Calculations on InLiO [P4/mmm, No. 123] (under biaxial strain of +3% in the (110) plane) with PET-OMAD-S (machine-learned potential) yield an atomic volume of 13.5 Å^3/atom.